First-principles data

crystal	system	functional	distance from the Ta atom to its nearest neighbour, S (charge +3) [Å]	displacement of the Ta atom from the lattice site (charge +3) [Å]
galena (PbS)	substitutional Ta impurity at the Pb site	r2SCAN+rVV10	2.47	0.01